First-principles data

Compound & Case & Method & Remark & Desorption energy of the etch product [eV] \\
\hline
bare amorphous Al2O3 & reaction AlCl3(py)* + 3 H* (on O) → Al vacancy holding 3 H + AlCl3(py)(g) (py = pyridine) at a top Al atom (originally bonded to 3 O), 1.11 nm² cell & ωB97M-V//r2SCAN+rVV10 & not checked against measurements; one patch of a glass that a learned potential made & 2.54 \\
alpha-AlF₃ (01-12), 5-fold coordinated site & reaction AlBr3* → Al vacancy + AlBr3(g) at a top Al atom (originally bonded to 5 F), simulation cell with a 1.92 nm² cross-section parallel to the surface & HSE06-D3(BJ)//r2SCAN+rVV10 & not checked against measurements; a state may be metastable & 2.71 \\
fluorine-terminated m-ZrO₂(-111) with a F surface density of 18.0 nm⁻² & reaction Zr(CH3)2* + 2 F* → Zr vacancy + ZrF2(CH3)2(g) at a top Zr atom (originally bonded to already come out onto the surface, 6.4 Å from its site, and has 6 F), on a reconstructed surface, cell area 1.33 nm² & rev-vdW-DF2//r2SCAN+rVV10 & not checked against measurements; includes a rearrangement of the surface; the surface has many rebuilt forms, and lower ones may exist; the surface is metastable, as it has a lower form & 1.57 \\
(10-14) surface of NiCl₂ & reaction Ni(py)* + 2 Cl* → Ni vacancy + NiCl2(py)(g) (py = pyridine) at a top Ni atom (originally bonded to 5 Cl), simulation cell with a 1.44 nm² cross-section parallel to the surface & r2SCAN+rVV10 & not checked against measurements & 3.38 \\
fluorinated monoclinic HfO2(-111), with 18.3 F per nm² & reaction Hf(CO)* + 4 F* → Hf vacancy + HfF4(CO)(g) at a top Hf atom (originally bonded to already come out onto the surface, 6.3 Å from its site, and has 6 F), in a rebuilt form of the surface, 1.31 nm² cell & RPBE//r2SCAN+rVV10 & not checked against measurements; a state may be metastable; the surface has many rebuilt forms, and lower ones may exist; the surface is metastable, as it has a lower form & -0.12 \\
clean (110) facet of rutile-structured SnO₂ & reaction Sn(OCH3)4* + 4 H* (on O) → Sn vacancy holding 4 H + Sn(OCH3)4(g) at a top Sn atom (originally bonded to 5 O), simulation cell with a 1.29 nm² cross-section parallel to the surface & RPBE//r2SCAN+rVV10 & not checked against measurements; a state may be metastable; sensitive to the slab's thickness & 0.62 \\
(100) surface of LiF & reaction Li(NH3)* + F* → Li vacancy + LiF(NH3)(g) at a top Li atom (originally bonded to 5 F), simulation cell with a 1.18 nm² cross-section parallel to the surface & HSE06-D3(BJ)//r2SCAN+rVV10 & not checked against measurements & 3.74 \\
(01-12) surface of InF₃ & reaction InCl2* + F* → In vacancy + InFCl2(g) at a top In atom (originally bonded to 6 F), simulation cell with a 1.17 nm² cross-section parallel to the surface & ωB97M-V//r2SCAN+rVV10 & not checked against measurements; a state may be metastable & 3.91 \\
(10-14) surface of MgCl₂ & reaction MgBr2* → Mg vacancy + MgBr2(g) at a top Mg atom (originally bonded to 5 Cl), simulation cell with a 1.56 nm² cross-section parallel to the surface & RPBE//r2SCAN+rVV10 & not checked against measurements & 1.69 \\
(100) face of β-ZrF₄ & reaction Zr(Me2amd)2* + 2 F* → Zr vacancy + ZrF2(Me2amd)2(g) (Me2amd = N,N'-dimethylacetamidinate) at a top Zr atom (originally bonded to 6 F), simulation cell with a 1.54 nm² cross-section parallel to the surface & rev-vdW-DF2//r2SCAN+rVV10 & not checked against measurements; a state may be metastable & 3.12 \\
amorphous AlOF & reaction Al(hfac)2* + F* → Al vacancy + AlF(hfac)2(g) at a top Al atom (originally bonded to 4 F and 2 O), in a rebuilt form of the surface, 1.39 nm² cell & HSE06-D3(BJ)//r2SCAN+rVV10 & not checked against measurements; a state may be metastable; one site of one small amorphous model & 3.84 \\
ScF₃ (100) facet at its site of sixfold coordination & reaction Sc(acac)2* + F* → Sc vacancy + ScF(acac)2(g) at a top Sc atom (originally bonded to 6 F), simulation cell with a 1.62 nm² cross-section parallel to the surface & RPBE//r2SCAN+rVV10 & not checked against measurements; a state may be metastable; crowded by its periodic images; includes a rearrangement of the surface; the vacancy's form may be peculiar to r2SCAN+rVV10 & 2.42 \\
(110) surface of CuCl & reaction Cu(CNCH3)* + Cl* → Cu vacancy + CuCl(CNCH3)(g) at a top Cu atom (originally bonded to 3 Cl), simulation cell with a 1.60 nm² cross-section parallel to the surface & RPBE//r2SCAN+rVV10 & not checked against measurements; the whole slab distorted, so it may not be the real surface & 0.24 \\
CoCl2(10-14) & reaction Co(hfac)* + Cl* → Co vacancy + CoCl(hfac)(g) at a top Co atom (originally bonded to 5 Cl), 1.49 nm² cell & RPBE//r2SCAN+rVV10 & not checked against measurements & -0.31 \\
fluorine-terminated m-ZrO₂(-111) with a F surface density of 18.0 nm⁻² & reaction ZrH* + 3 F* → Zr vacancy + ZrHF3(g) at a top Zr atom (originally bonded to already come out onto the surface, 6.4 Å from its site, and has 6 F), on a reconstructed surface, cell area 1.33 nm² & RPBE//r2SCAN+rVV10 & not checked against measurements; includes a rearrangement of the surface; the surface has many rebuilt forms, and lower ones may exist; the surface is metastable, as it has a lower form & -0.50 \\
δ-ZnCl₂(100) surface & reaction Zn(THF)* + 2 Cl* → Zn vacancy + ZnCl2(THF)(g) at a top Zn atom (originally bonded to 4 Cl), simulation cell with a 1.82 nm² cross-section parallel to the surface & ωB97M-V//r2SCAN+rVV10 & not checked against measurements & 2.45 \\
amorphous HfF₄ & reaction Hf(OCH3)2* + 2 F* → Hf vacancy + HfF2(OCH3)2(g) at a top Hf atom (originally bonded to 6 F), simulation cell with a 1.39 nm² cross-section parallel to the surface & ωB97M-V//r2SCAN+rVV10 & not checked against measurements; one site of one small amorphous model & 3.75 \\
adatom on Co(0001) & reaction CoCl2(TMEDA)* → CoCl2(TMEDA)(g) (TMEDA = tetramethylethylenediamine) at the added Co atom (originally bonded to 3 Co), simulation cell with a 1.31 nm² cross-section parallel to the surface & rev-vdW-DF2//r2SCAN+rVV10 & not checked against measurements; a ligand lies nearer to the terrace than to the adatom; a state may be metastable & 3.04 \\
fluorinated (111)-oriented slab of bixbyite In₂O₃ with 3.4 × 10¹⁴ fluorine atoms per cm² & reaction In(C2H5)3* → In vacancy + In(C2H5)3(g) at a top In atom (originally bonded to 3 O and 3 F), simulation cell with a 1.78 nm² cross-section parallel to the surface & r2SCAN+rVV10 & not checked against measurements; a state may be metastable & 1.57 \\
(111) surface of CdF₂ & reaction CdCl* + F* → Cd vacancy + CdFCl(g) at a top Cd atom (originally bonded to 7 F), simulation cell with a 1.50 nm² cross-section parallel to the surface & RPBE//r2SCAN+rVV10 & not checked against measurements & 2.16 \\
(001) surface of CuCl₂ & reaction Cu(py)2* + 2 Cl* → Cu vacancy + CuCl2(py)2(g) (py = pyridine) at a top Cu atom (originally bonded to 4 Cl), simulation cell with a 1.67 nm² cross-section parallel to the surface & rev-vdW-DF2//r2SCAN+rVV10 & not checked against measurements; a lower magnetic state may exist; a state may be metastable; its electronic state is in doubt & 1.92 \\
adatom on Rh(111) & reaction Rh(hfac)3* → Rh(hfac)3(g) at the added Rh atom (originally bonded to 3 Rh), simulation cell with a 1.55 nm² cross-section parallel to the surface & r2SCAN+rVV10 & not checked against measurements; a state may be metastable; crowded by its periodic images; its electronic state is in doubt; r2SCAN+rVV10's magnetism here may be an artefact & 4.67 \\
(010) surface of YF₃ & reaction Y(C2H5)2* + F* → Y vacancy + YF(C2H5)2(g) at a top Y atom (originally bonded to 8 F), simulation cell with a 1.66 nm² cross-section parallel to the surface & r2SCAN+rVV10 & not checked against measurements & 6.04 \\
amorphous ZrF4 & reaction Zr(CH3)* + 3 F* → Zr vacancy + ZrF3(CH3)(g) at a top Zr atom (originally bonded to 6 F), 1.39 nm² cell & ωB97M-V//r2SCAN+rVV10 & not checked against measurements; one site of one small amorphous model & 2.76 \\